Calculated properties

r²SCAN+rVV10 gives potassium hydride (P6₃/mmc) a ΔH_f of -0.28 eV atom⁻¹. Measurements on KH (rock-salt, Fm-3m) find a formation enthalpy of -57.7 kJ/mol, or -0.299 eV/atom (298 K).
GGA-PBEsol predicts that ThRh2Pb (Fm-3m) has a ΔH_f of -0.48 eV atom⁻¹.